## Si₃O₄ in P2₁/c, #14
rVV10 results
crystallographic density Dx: 3.425 g/cm3
average nearest-neighbor distance ⟨dNN⟩: 1.780 Å
cell parameter a: 6.631 Å
b-axis lattice constant: 4.214 Å
cell length c: 5.145 Å
lattice parameter β (conventional cell): 90.78 °

## AgC₅N₆H₃ in P2₁/c, #14, uniaxial [001] strain of +2.4%, laterally clamped
r2SCAN+rVV10+SOC results
calculated bandgap energy: 1.49 eV

## MnPd₁₁ in Immm, #71, magnetic ordering: ferromagnetic
r2SCAN meta-GGA results
magnetic moment per atom: 0.67 Bohr magnetons per atom

## SrRuTeO₆ in P312, #149
SevenNet-l3i5 (machine-learned potential) results
elastic modulus C44: 32.89 GPa
Poisson's ratio νH in the Hill approximation: 0.330
polycrystalline longitudinal sound velocity: 5.048 km/s
speed of sound (shear waves, polycrystal): 2.545 km/s
θD from the mean sound velocity: 347.2 K

## C₆H₅BrN₂ in P1̄, #2, P = 1 GPa
r2SCAN+D4 results
remark: doubtful
directional harmonic mean hole mass ⟨1/mh*⟩⁻¹: 5.118 m0

## Rh5PtNi4 in P3m1
DFT (PBEsol) results
cell parameter a: 2.644 Å
cell length c: 20.95 Å
crystallographic density Dx: 12.36 g/cm3
average nearest-neighbor distance ⟨dNN⟩: 2.523 Å
distance from platinum to the closest atom in its first coordination shell: 2.644 Å
distance from platinum to the furthest atom in its first coordination sphere: 2.775 Å

## CdMg₃S₄ in Pmm2, #25
HSE06 hybrid DFT results
strong optical absorption onset E_onset at 10 μm⁻¹: 4.737 eV
optical reflectance for 589 nm light: 12.20 %
n at 589 nm: 2.073
extinction coefficient κ (λ = 589 nm): 0.000
n at 193 nm: 2.901
extinction coefficient κ (λ = 193 nm): 0.941

## VFe₂ in I4/mmm, #139
DFT (PBEsol) results
remark: doubtful
heat of formation: -0.14 eV/atom

## InGa2AlAs4 in Pm, +0.75% uniaxial strain along [100]
PET-OMat-S (machine-learned potential) results
E_strain: 0.367 meV/atom
uniaxial normal stress (compression negative): 0.636 GPa

## Sr3GeO in Pnma, at 6 GPa
r2SCAN meta-GGA results
50th-percentile optical transition energy: 2.554 eV

## ScZrNi₄Al₂ in P6̄m2, #187
r2SCAN meta-GGA results
heat of formation: -0.62 eV/atom

## FeCoPt₄ in P2₁/m, #11
EAM (force field) results
bulk modulus: 260 GPa